Formula & Symmetry & System & Theory & Remark & Result & expt. \\
\hline
free sheet of graphene & - & one impact of a neutral 35 eV Ar atom, incident along the normal, on a line that passes 1.10 Å from C at the top and 1.11 Å from C at the top, slab at 0 K & r2SCAN molecular dynamics & not checked against measurements; one trajectory, not a mean & number of substrate bonds left broken 0.00 & - \\
freestanding ($\bar{1}$11)-oriented monoclinic ZrO$_{2}$ (P21/c) thin film with a thickness of 6 cation layers & - & 2x1 slab supercell without adsorbates & r2SCAN+rVV10 & not checked against measurements & in-plane surface stress τ in the direction of the 13.52 Å cell vector (positive in tension) 3.64 N/m; tension-positive surface stress at right angles to the cell's 13.52 Å side 2.17 N/m; magnitude of the surface stress f$_{xy}$ (x along the 13.52 Å cell edge) 0.17 N/m & - \\
bare W(110) & - & reaction HfCpCl3 → Hf(C5H5)Cl2* + Cl* (HfCpCl3 = trichloro(cyclopentadienyl)hafnium) at a full inhibitor layer of butanethiol (bound by BuSH → C4H9* + S* + ½ H2; 2.7 per nm²), 1.48 nm² cell & r2SCAN+rVV10 & not checked against measurements; the inhibitors move aside, over an unknown barrier & reaction energy before product desorption, relative to the separated reactants 0.20 eV & - \\
nickel monosilicide & Pnma & (0 1 1) face, outer planes as cut: Si2/Si2/Ni2/Ni2 at depths of 0.0/1.0/1.7/2.1 Å, axes: 5.2 × 3.4 × 5.6 Å & optB88-vdW//rev-vdW-DF2 & not checked against measurements; the surface reconstructs far from this termination & WF 4.63 eV & NiSi (Pnma): work function = 4.84 eV \\